Task: estimate the PBEsol+SOC result for Ba2Sr2SSe3 (Pmmm) (remark: doubtful: it includes the strain energy of another functional's geometry).
Answer: ΔE_mix vs. Pmmm Ba4SSe3 and Pmmm Sr4SSe3 22.06 meV per atom